Calculated properties

crystal	system	theory	remark	result
the aqueous cleavage of the Si-C bond of Si(OH)3-CH2Cl (a cluster model of a low-k film, as made or after a plasma) by water	3 further explicit waters, in pure water, associative path	DLPNO-CCSD(T)/CBS//B3LYP-D4 plus ωB97M-V/SMD solvation	this method missed its lab check	Gibbs energy change ΔG for forming the prereaction complex from the separated reactants at 25 °C 8.5 kJ/mol; Gibbs free energy change for forming the intermediate adduct from the separated reactants at 25 °C 57.3 kJ/mol; ΔG‡ of TS2 for Si–C cleavage with 2 H transfers at 25 °C, measured from the separated reactants 180.3 kJ/mol; relative free energy of the product complex (PC) at 25 °C, with the sum of the isolated reactants set to zero -86.7 kJ/mol
Si–Si bond-breaking reaction of NH4⁺/F⁻ with Si(SiH3)(OH)2-SiH3, a cluster model for silicon, in water	reactants plus 3 explicit H2O, preformed etchant complex conc. 1 M, associative mechanism	ωB97M-V/SMD//B3LYP-D4	this method missed its lab check	Gibbs energy change ΔG for forming the prereaction complex from the separated reactants at 25 °C 13.9 kJ/mol; relative Gibbs energy of TS1 (Si-F formation, 25 °C, separated reactants taken as zero) 36.0 kJ/mol; relative Gibbs energy of intermediate 1 (adduct, 25 °C, separated reactants = 0) 25.7 kJ/mol; Gibbs free energy of TS2 (Si–Si bond cleavage) relative to the separated reactants at 25 °C 40.4 kJ/mol; Gibbs free energy change at 25 °C from the separated reactants to the second intermediate, with the bond broken and a new group bonded to the central atom 26.9 kJ/mol; G_rel of the 3rd TS (H transfer, T = 25 °C, zero at separated reactants) 31.2 kJ/mol
aqueous-phase scission of the silicon–oxygen bond in Si(OH)F2-OSiH3 (a molecular model for SiO2) by the HF2⁻ ion	2 additional explicit water molecules, 1 M etchant, associative mechanism	LC-ωPBE-D3(BJ)/SMD//B3LYP-D4	this method missed its lab check	Gibbs energy change ΔG for forming the prereaction complex from the separated reactants at 25 °C 13.9 kJ/mol; relative Gibbs energy of TS1 (Si-F formation, 25 °C, separated reactants taken as zero) 24.6 kJ/mol; relative Gibbs energy of intermediate 1 (adduct, 25 °C, separated reactants = 0) -2.6 kJ/mol; ΔG‡ of TS2 measured from the separated reactants at 25 °C (Si–F formation with 3 H transfers) 35.4 kJ/mol; relative Gibbs energy of the adduct INT2 (25 °C, separated reactants as zero) -16.3 kJ/mol; G(TS3, 3 H transfers) − ΣG(isolated reactants) at 25 °C 18.0 kJ/mol
aqueous oxidation of the Si-H bond of Si(SiH3)(PH2)(OH)-H (a cluster model of silicon with phosphorus) by HO2⁻	reactants plus 3 explicit H2O, etchant conc. 1 M, multistep oxidative route	ωB97M-V/C-PCM//B3LYP-D4	this method missed its lab check	Gibbs energy change ΔG for forming the prereaction complex from the separated reactants at 25 °C -15.6 kJ/mol; relative Gibbs energy of TS1 (Si-O formation, 25 °C, separated reactants taken as zero) 10.1 kJ/mol; Gibbs free energy change for forming the intermediate adduct from the separated reactants at 25 °C -16.3 kJ/mol; relative free energy of the product complex (PC) at 25 °C, with the sum of the isolated reactants set to zero -458.4 kJ/mol
the aqueous cleavage of the Ge-H bond of GeH2(SiH3)-H (a cluster model of SiGe) by HF2⁻	3 further explicit waters, etchant at 1 mol/L, direct path with no adduct	PBE0-D3(BJ)/SMD//B3LYP-D4	this method missed its lab check	Gibbs energy change ΔG for forming the prereaction complex from the separated reactants at 25 °C 28.1 kJ/mol; G(TS) − ΣG(isolated reactants) at 25 °C for Ge–F formation and Ge–H scission with H transfer 127.8 kJ/mol; relative free energy of the product complex (PC) at 25 °C, with the sum of the isolated reactants set to zero 35.3 kJ/mol
Si-N hydrolysis reaction, assisted by H2PO4⁻, in aqueous etching of silicon nitride (modeled as a Si(OH)3-NH2 cluster)	3 additional explicit water molecules, 1 M etchant, associative mechanism	PBE0-D3(BJ)/SMD//B3LYP-D4	this method missed its lab check	Gibbs energy change ΔG for forming the prereaction complex from the separated reactants at 25 °C 0.1 kJ/mol; ΔG(separated reactants → TS1) for Si-O formation with 2 H transfers at 25 °C 16.7 kJ/mol; Gibbs free energy change for forming the intermediate adduct from the separated reactants at 25 °C -13.1 kJ/mol; ΔG_TS2 relative to the free reactants (Si-N breaking, T = 25 °C) 3.7 kJ/mol; relative free energy of the product complex (PC) at 25 °C, with the sum of the isolated reactants set to zero -63.3 kJ/mol
Si–H bond oxidation in SiH2F-H by aqueous peracetic acid (PAA)	reactants plus 3 explicit H2O, etchant conc. 1 M, multistep oxidative route	ωB97M-V/SMD//B3LYP-D4	this method missed its lab check	Gibbs energy change ΔG for forming the prereaction complex from the separated reactants at 25 °C 20.5 kJ/mol; ΔG at 25 °C from the separated reactants to the first transition state (Si–O bond formation with hydrogen transfer) 38.2 kJ/mol; Gibbs free energy change for forming the intermediate adduct from the separated reactants at 25 °C 37.5 kJ/mol; G_rel of TS2 (H–O formation + Si–H scission + O–O scission + H transfer, 25 °C, zero at isolated reactants) 88.8 kJ/mol; relative free energy of the product complex (PC) at 25 °C, with the sum of the isolated reactants set to zero -427.3 kJ/mol
aqueous cleavage of the Si-O bond of Si(CH3)2(CH2OC(O)(C(CH3)(=CH2)))-OCH2CH3 by acid hydrolysis with H3O⁺	3 additional explicit water molecules, 1 M etchant, associative mechanism	r²SCAN-D4/SMD//B3LYP-D4	this method missed its lab check	Gibbs energy change ΔG for forming the prereaction complex from the separated reactants at 25 °C 13.8 kJ/mol; ΔG at 25 °C from the separated reactants to the first transition state (Si–O bond formation with hydrogen transfer) 69.1 kJ/mol; Gibbs free energy change for forming the intermediate adduct from the separated reactants at 25 °C 57.3 kJ/mol; Gibbs free energy of TS2 (Si–O bond cleavage with H transfer) relative to the separated reactants at 25 °C 65.0 kJ/mol; relative free energy of the product complex (PC) at 25 °C, with the sum of the isolated reactants set to zero 10.3 kJ/mol
the aqueous cleavage of the Ge-Si bond of Ge(SiH3)F2-SiH3 (a cluster model of SiGe) by HF	3 further explicit waters, etchant at 1 mol/L, direct path with no adduct	ωB97M-V/C-PCM//B3LYP-D4	this method missed its lab check	Gibbs energy change ΔG for forming the prereaction complex from the separated reactants at 25 °C 16.5 kJ/mol; G_rel of the TS (Ge–F formation + Ge–Si scission + 3 H transfers, 25 °C, zero at isolated reactants) 168.4 kJ/mol; relative free energy of the product complex (PC) at 25 °C, with the sum of the isolated reactants set to zero -9.4 kJ/mol
aqueous cleavage of the Si-F bond of Si(OSiH3)3-F (a cluster model of fluorinated SiO2) by acid hydrolysis with H3O⁺	3 additional explicit water molecules, 1 M etchant, associative mechanism	DLPNO-CCSD(T)/CBS//B3LYP-D4 plus ωB97M-V/SMD solvation	this method missed its lab check; probably too high, as the hydronium must stay beside the bond	Gibbs energy change ΔG for forming the prereaction complex from the separated reactants at 25 °C 51.1 kJ/mol; relative Gibbs energy of TS1 (Si-O formation, 25 °C, separated reactants taken as zero) 88.0 kJ/mol; Gibbs free energy change for forming the intermediate adduct from the separated reactants at 25 °C 86.3 kJ/mol; ΔG(TS2, Si–F cleavage + 2 H transfers) vs. separated reactants at 25 °C 123.7 kJ/mol; relative free energy of the product complex (PC) at 25 °C, with the sum of the isolated reactants set to zero 80.5 kJ/mol
Ti-O bond breaking by F⁻(aq) in TiO2 modeled as a Ti(OH)2F-OTi(OH)3 cluster	3 additional explicit H₂O, etchant at 1 mol L⁻¹, path starting with binding of the new group at the metal center	LC-ωPBE-D3(BJ)/SMD//B3LYP-D4	this method missed its lab check; includes the metal's uptake of water; the metal may hold too few waters; forms with a further bridge, which can be much lower, were left out	Gibbs energy change ΔG for forming the prereaction complex from the separated reactants at 25 °C 1.8 kJ/mol; relative Gibbs energy of TS1 (Ti-F formation, 25 °C, separated reactants taken as zero) 24.8 kJ/mol; relative free energy ΔG of IM1 at 25 °C (bond still intact, new ligand other than water at the metal centre, separated reactants taken as zero) -27.8 kJ/mol; TS2 free energy referenced to the free reactants (H-transfer step, T = 25 °C) 5.8 kJ/mol; ΔG of the second intermediate vs. separated reactants (bond intact, new ligand other than H2O on the metal, 25 °C) -8.8 kJ/mol; G(TS3, Ti-O breaking) − ΣG(isolated reactants) at 25 °C 16.5 kJ/mol
Ge–Si oxidation reaction between HO2⁻ and the Ge(SiH3)(OH)2–SiH3 molecular cluster model of SiGe in aqueous solution	additional explicit waters: none, etchant: 1 mol/L, oxidation mechanism: stepwise	r²SCAN-D4/SMD//B3LYP-D4	this method missed its lab check; with so few waters the separated reactants lie too high, so the etchant seems too reactive	Gibbs energy change ΔG for forming the prereaction complex from the separated reactants at 25 °C -18.9 kJ/mol; relative Gibbs energy of TS1 (Si-O formation, 25 °C, separated reactants taken as zero) -7.5 kJ/mol; free energy of INT1 (bond still intact) relative to isolated reactants at 25 °C -45.5 kJ/mol; G_rel of Int2 (bond cleaved without replacement, T = 25 °C, isolated reactants as zero) -47.4 kJ/mol; Gibbs energy of the third transition state relative to the separated reactants (Ge-O forms and O-O breaks, 25 °C) -32.6 kJ/mol; relative free energy of the product complex (PC) at 25 °C, with the sum of the isolated reactants set to zero -483.8 kJ/mol
H3PO4-facilitated water attack on cluster-modeled SiO2 (Si(OSiH3)2Cl-OSiH3) with Si-O bond rupture in an aqueous medium	3 additional explicit water molecules, 1 M etchant, associative mechanism	PBE0-D3(BJ)/SMD//B3LYP-D4	this method missed its lab check	Gibbs energy change ΔG for forming the prereaction complex from the separated reactants at 25 °C 29.6 kJ/mol; relative Gibbs energy of TS1 (Si-O formation, 25 °C, separated reactants taken as zero) 55.6 kJ/mol; TS2 free energy referenced to the free reactants (H-transfer step, T = 25 °C) 76.3 kJ/mol; relative Gibbs energy of the adduct INT2 (25 °C, separated reactants as zero) 61.9 kJ/mol; G_rel of the 3rd intermediate (adduct, T = 25 °C, zero at isolated reactants) 54.8 kJ/mol; relative free energy of the product complex (PC) at 25 °C, with the sum of the isolated reactants set to zero 39.5 kJ/mol
aqueous cleavage of the Si-O bond of Si(CH3)(OCH3)(CH2OC(O)(C(CH3)(=CH2)))-OCH3 by OH⁻	3 additional explicit water molecules, 1 M etchant, associative mechanism	ωB97M-V/C-PCM//B3LYP-D4	this method missed its lab check	Gibbs energy change ΔG for forming the prereaction complex from the separated reactants at 25 °C 36.3 kJ/mol; relative Gibbs energy of TS1 (Si-O formation, 25 °C, separated reactants taken as zero) 55.9 kJ/mol; Gibbs free energy change for forming the intermediate adduct from the separated reactants at 25 °C 25.4 kJ/mol; ΔG_TS2 relative to the free reactants (Si-O breaking, T = 25 °C) 41.2 kJ/mol; relative free energy of the product complex (PC) at 25 °C, with the sum of the isolated reactants set to zero -10.1 kJ/mol
the aqueous cleavage of the Ge-O bond of Ge(OH)2F-OGe(OH)3 (a cluster model of GeO2) by HF	3 further explicit waters, etchant at 1 mol/L, associative path	r²SCAN-D4/SMD//B3LYP-D4	this method missed its lab check	Gibbs energy change ΔG for forming the prereaction complex from the separated reactants at 25 °C 2.7 kJ/mol; ΔG at 25 °C from the separated reactants to the first transition state (Ge–F bond formation with hydrogen transfer) 8.4 kJ/mol; relative Gibbs energy of intermediate 1 (adduct, 25 °C, separated reactants = 0) -12.8 kJ/mol; relative Gibbs energy of the adduct INT2 (25 °C, separated reactants as zero) -9.8 kJ/mol; Gibbs free energy of TS3 (Ge-O bond formation) relative to the separated reactants at 25 °C 7.3 kJ/mol; G_rel of the 3rd intermediate (adduct, T = 25 °C, zero at isolated reactants) -11.5 kJ/mol
H3O⁺-assisted Si–O bond cleavage by HF in the low-k organosilicate cluster model Si(OSiH3)(CH3)2-OSiH3 in aqueous solution	direct reaction with 1 M pre-associated etchant without forming an adduct, 3 extra explicit solvent waters	LC-ωPBE-D3(BJ)/SMD//B3LYP-D4	this method missed its lab check	Gibbs energy change ΔG for forming the prereaction complex from the separated reactants at 25 °C 31.5 kJ/mol; G_rel of the TS (Si–F formation + Si–O scission + 3 H transfers, 25 °C, zero at isolated reactants) 82.1 kJ/mol; relative free energy of the product complex (PC) at 25 °C, with the sum of the isolated reactants set to zero 15.2 kJ/mol
hydrolysis of the Si–O bond in the SiO2 cluster model SiF3-OSi(OSiH3)3 by H2O in aqueous solution	in neat water with 3 additional explicit waters, associative route	PBE0-D3(BJ)/SMD//B3LYP-D4	this method missed its lab check	Gibbs energy change ΔG for forming the prereaction complex from the separated reactants at 25 °C 14.7 kJ/mol; relative Gibbs energy of TS1 (Si-O formation, 25 °C, separated reactants taken as zero) 26.8 kJ/mol; relative Gibbs energy of intermediate 1 (adduct, 25 °C, separated reactants = 0) 3.8 kJ/mol; TS2 free energy referenced to the free reactants (H-transfer step, T = 25 °C) 7.0 kJ/mol; relative Gibbs energy of the adduct INT2 (25 °C, separated reactants as zero) -4.5 kJ/mol; G_rel of the 3rd TS (H transfer, T = 25 °C, zero at separated reactants) 18.1 kJ/mol
the aqueous cleavage of the Si-C bond of Si(OH)3-C≡CH (a cluster model of a low-k film, as made or after a plasma) by water	3 further explicit waters, in pure water, associative path	DLPNO-CCSD(T)/CBS//B3LYP-D4 plus ωB97M-V/SMD solvation	this method missed its lab check	Gibbs energy change ΔG for forming the prereaction complex from the separated reactants at 25 °C 12.9 kJ/mol; ΔG(separated reactants → TS1) for Si-O formation with 2 H transfers at 25 °C 95.5 kJ/mol; Gibbs free energy change for forming the intermediate adduct from the separated reactants at 25 °C 86.6 kJ/mol; ΔG‡ of TS2 for Si–C cleavage with 2 H transfers at 25 °C, measured from the separated reactants 117.9 kJ/mol; relative free energy of the product complex (PC) at 25 °C, with the sum of the isolated reactants set to zero -47.2 kJ/mol
Si-O bond breaking by HF(aq) in SiO2 modeled as a Si(OSiH3)(OH)2-OSiH3 cluster	1 further explicit water, etchant at 1 mol/L, associative path	PBE0-D3(BJ)/SMD//B3LYP-D4	this method missed its lab check	Gibbs energy change ΔG for forming the prereaction complex from the separated reactants at 25 °C 17.7 kJ/mol; ΔG(separated reactants → TS1) for Si-F formation with 2 H transfers at 25 °C 82.7 kJ/mol; relative Gibbs energy of intermediate 1 (adduct, 25 °C, separated reactants = 0) 30.5 kJ/mol; ΔG‡ of TS2 (2 H transfers) measured from the separated reactants at 25 °C 70.4 kJ/mol; relative Gibbs energy of the adduct INT2 (25 °C, separated reactants as zero) 45.8 kJ/mol; relative free energy of the product complex (PC) at 25 °C, with the sum of the isolated reactants set to zero 11.3 kJ/mol
H3PO4-mediated water attack that cleaves the Si–O bond of Si(OSiH3)2(CH3)-OSiH3 (a molecular model of a low-κ organosilicate) in aqueous solution	3 additional explicit water molecules, 1 M etchant, associative mechanism	PBE0-D3(BJ)/SMD//B3LYP-D4	this method missed its lab check	Gibbs energy change ΔG for forming the prereaction complex from the separated reactants at 25 °C 23.2 kJ/mol; Gibbs free energy change for forming the intermediate adduct from the separated reactants at 25 °C 106.6 kJ/mol; ΔG(TS2, Si–O cleavage + 2 H transfers) vs. separated reactants at 25 °C 105.8 kJ/mol; relative free energy of the product complex (PC) at 25 °C, with the sum of the isolated reactants set to zero 30.1 kJ/mol
GeH2(GeH3)-GeH3 + HOCl reaction in water (Ge–Ge bond oxidation, Ge cluster model)	concerted oxidation with 3 additional explicit waters, etchant concentration 1 mol L⁻¹	PBE0-D3(BJ)/SMD//B3LYP-D4	this method missed its lab check	Gibbs energy change ΔG for forming the prereaction complex from the separated reactants at 25 °C 25.8 kJ/mol; Gibbs energy of the transition state relative to the separated reactants (2 Ge-O bonds form, Ge-Ge breaks, O-Cl breaks and H transfer, 25 °C) 119.8 kJ/mol; relative free energy of the product complex (PC) at 25 °C, with the sum of the isolated reactants set to zero -262.1 kJ/mol
hydrolysis of the Si–Ge bond in the SiGe cluster model SiH(GeH3)(SiH3)-GeH3 by H2O in aqueous solution	in neat water with 3 additional explicit waters, associative route	ωB97M-V/SMD//B3LYP-D4	this method missed its lab check	Gibbs energy change ΔG for forming the prereaction complex from the separated reactants at 25 °C 20.7 kJ/mol; relative Gibbs energy of intermediate 1 (adduct, 25 °C, separated reactants = 0) 115.1 kJ/mol; Gibbs free energy change at 25 °C from the separated reactants to the second intermediate, with the bond broken and a new group bonded to the central atom 111.2 kJ/mol; G(TS3, 2 H transfers) − ΣG(isolated reactants) at 25 °C 113.3 kJ/mol; relative free energy of the product complex (PC) at 25 °C, with the sum of the isolated reactants set to zero -18.5 kJ/mol
Ga-O bond breaking by HCl(aq) in Ga2O3 modeled as a Ga(OH)F(H2O)-OGa(OH)2(H2O) cluster	3 more waters included explicitly, 1 mol dm⁻³ etchant with its components already associated, metal first takes up the new ligand	ωB97M-V/C-PCM//B3LYP-D4	this method missed its lab check; includes the metal's uptake of water; the metal may hold too few waters; forms with a further bridge, which can be much lower, were left out	Gibbs energy change ΔG for forming the prereaction complex from the separated reactants at 25 °C -47.7 kJ/mol; relative Gibbs energy of TS1 (Ga-Cl formation, 25 °C, separated reactants taken as zero) -15.6 kJ/mol; relative Gibbs energy ΔG of the intermediate (bond uncleaved, incoming non-water group bound to the metal, 25 °C, separated reactants as zero) -59.5 kJ/mol; ΔG_TS2 relative to the free reactants (Ga-O breaking, T = 25 °C) -23.8 kJ/mol; relative free energy of the product complex (PC) at 25 °C, with the sum of the isolated reactants set to zero -39.3 kJ/mol
the aqueous cleavage of the Si-C bond of Si(OSiH3)3-CH3 (a cluster model of a low-k organosilicate) by NH2O⁻	3 further explicit waters, etchant at 1 mol/L, associative path	PBE0-D3(BJ)/SMD//B3LYP-D4	this method missed its lab check	Gibbs energy change ΔG for forming the prereaction complex from the separated reactants at 25 °C 36.1 kJ/mol; relative Gibbs energy of TS1 (Si-O formation, 25 °C, separated reactants taken as zero) 67.0 kJ/mol; relative Gibbs energy of intermediate 1 (adduct, 25 °C, separated reactants = 0) 36.0 kJ/mol; G(TS2) − ΣG(isolated reactants) for the Si–O bond-forming step at 25 °C 83.6 kJ/mol; relative Gibbs energy of the adduct INT2 (25 °C, separated reactants as zero) 72.0 kJ/mol; Gibbs energy of the third transition state relative to the separated reactants (Si-C breaks and H transfer, 25 °C) 130.6 kJ/mol
aqueous-phase OH⁻-induced scission of the silicon–oxygen bond in SiF3-OPO(OH)2 (a cluster representing phosphorus-doped silica glass)	3 additional explicit water molecules, 1 M etchant, associative mechanism	r²SCAN-D4/SMD//B3LYP-D4	this method missed its lab check	Gibbs energy change ΔG for forming the prereaction complex from the separated reactants at 25 °C -95.8 kJ/mol; ΔG at 25 °C from the separated reactants to the first transition state (Si–O bond formation with hydrogen transfer) -85.0 kJ/mol; Gibbs free energy change for forming the intermediate adduct from the separated reactants at 25 °C -132.6 kJ/mol; ΔG_TS2 relative to the free reactants (Si-O breaking, T = 25 °C) -108.7 kJ/mol; relative free energy of the product complex (PC) at 25 °C, with the sum of the isolated reactants set to zero -132.6 kJ/mol
the aqueous oxidation of the Si-H bond of SiH(SiH3)2-H (a cluster model of silicon) by HO2⁻	1 further explicit water, etchant at 1 mol/L, multistep oxidation	DLPNO-CCSD(T)/CBS//B3LYP-D4 plus ωB97M-V/SMD solvation	this method missed its lab check; with so few waters the separated reactants lie too high, so the etchant seems too reactive	Gibbs energy change ΔG for forming the prereaction complex from the separated reactants at 25 °C 30.3 kJ/mol; Gibbs free energy change for forming the intermediate adduct from the separated reactants at 25 °C 13.9 kJ/mol; ΔG(TS2) vs. separated reactants (H–O forming, Si–H and O–O breaking, 25 °C) 58.7 kJ/mol; relative free energy of the product complex (PC) at 25 °C, with the sum of the isolated reactants set to zero -426.5 kJ/mol
aqueous cleavage of the Si-H bond of SiH-H on an edge of a ten-atom cage cut from silicon and capped with H, as on a (100) face (a cluster model of silicon) by F⁻	3 additional explicit water molecules, 1 M etchant, associative mechanism	LC-ωPBE-D3(BJ)/SMD//B3LYP-D4	this method missed its lab check	Gibbs energy change ΔG for forming the prereaction complex from the separated reactants at 25 °C 31.7 kJ/mol; relative Gibbs energy of TS1 (Si-F formation, 25 °C, separated reactants taken as zero) 67.9 kJ/mol; Gibbs free energy change for forming the intermediate adduct from the separated reactants at 25 °C 59.3 kJ/mol; Gibbs energy change from the separated reactants to transition state 2 (Si–H bond scission accompanied by hydrogen transfer) at 25 °C 121.7 kJ/mol; relative free energy of the product complex (PC) at 25 °C, with the sum of the isolated reactants set to zero 5.2 kJ/mol
the aqueous cleavage of the Si-O bond of SiF3-OH by water	3 further explicit waters, in pure water, associative path	ωB97M-V/C-PCM//B3LYP-D4	this method missed its lab check	Gibbs energy change ΔG for forming the prereaction complex from the separated reactants at 25 °C 14.9 kJ/mol; relative Gibbs energy of TS1 (Si-O formation, 25 °C, separated reactants taken as zero) 16.8 kJ/mol; relative Gibbs energy of intermediate 1 (adduct, 25 °C, separated reactants = 0) 14.3 kJ/mol; relative Gibbs energy of the adduct INT2 (25 °C, separated reactants as zero) 20.0 kJ/mol; G_rel of the 3rd TS (H transfer, T = 25 °C, zero at separated reactants) 19.6 kJ/mol; G_rel of the 3rd intermediate (adduct, T = 25 °C, zero at isolated reactants) 17.6 kJ/mol
the aqueous cleavage of the B-O bond of B(OH)2-OB(OH)2 (a cluster model of B2O3) by acid hydrolysis with H3O⁺	3 further explicit waters, etchant at 1 mol/L, associative path	ωB97M-V/C-PCM//B3LYP-D4	this method missed its lab check; probably too high, as the hydronium must stay beside the bond	Gibbs energy change ΔG for forming the prereaction complex from the separated reactants at 25 °C 30.7 kJ/mol; relative Gibbs energy of TS1 (B-O formation, 25 °C, separated reactants taken as zero) 65.3 kJ/mol; relative Gibbs energy of intermediate 1 (adduct, 25 °C, separated reactants = 0) 59.4 kJ/mol; TS2 free energy referenced to the free reactants (H-transfer step, T = 25 °C) 76.7 kJ/mol; relative Gibbs energy of the adduct INT2 (25 °C, separated reactants as zero) 67.7 kJ/mol; ΔG‡ for B-O cleavage with H transfer via TS3 measured from the separated reactants at 25 °C 68.9 kJ/mol
the aqueous cleavage of the Si-Cl bond of Si(SiH3)3-Cl (a cluster model of silicon after a halogen's etch) by F⁻	4 further explicit waters, etchant at 1 mol/L, associative path	PBE0-D3(BJ)/SMD//B3LYP-D4	this method missed its lab check	Gibbs energy change ΔG for forming the prereaction complex from the separated reactants at 25 °C 31.0 kJ/mol; Gibbs free energy change for forming the intermediate adduct from the separated reactants at 25 °C -16.4 kJ/mol; relative free energy of the product complex (PC) at 25 °C, with the sum of the isolated reactants set to zero -25.8 kJ/mol
aqueous cleavage of the Ge-Si bond of Ge(OSiH3)3-SiH3 (a cluster model of SiGe under its native oxide) by F⁻	3 additional explicit water molecules, 1 M etchant, associative mechanism	LC-ωPBE-D3(BJ)/SMD//B3LYP-D4	this method missed its lab check	Gibbs energy change ΔG for forming the prereaction complex from the separated reactants at 25 °C 35.9 kJ/mol; Gibbs free energy change for forming the intermediate adduct from the separated reactants at 25 °C 21.6 kJ/mol; Gibbs energy of the second transition state relative to the separated reactants (Ge-O forms, Ge-Si breaks and H transfer, 25 °C) 181.5 kJ/mol; relative free energy of the product complex (PC) at 25 °C, with the sum of the isolated reactants set to zero -1.0 kJ/mol
the aqueous oxidation of the Si-H bond of Si(GeH3)2(OH)-H (a cluster model of SiGe) by peracetic acid	3 further explicit waters, etchant at 1 mol/L, multistep oxidation	ωB97M-V/C-PCM//B3LYP-D4	this method missed its lab check	Gibbs energy change ΔG for forming the prereaction complex from the separated reactants at 25 °C 32.6 kJ/mol; ΔG(separated reactants → TS1) for Si-O formation with 2 H transfers at 25 °C 80.3 kJ/mol; relative Gibbs energy of intermediate 1 (adduct, 25 °C, separated reactants = 0) 73.8 kJ/mol; ΔG‡ of TS2 (2 H transfers) measured from the separated reactants at 25 °C 79.9 kJ/mol; relative Gibbs energy of the adduct INT2 (25 °C, separated reactants as zero) 32.7 kJ/mol; Gibbs energy of the third transition state relative to the separated reactants (H-O forms, Si-H breaks, O-O breaks and 3 H transfers, 25 °C) 114.5 kJ/mol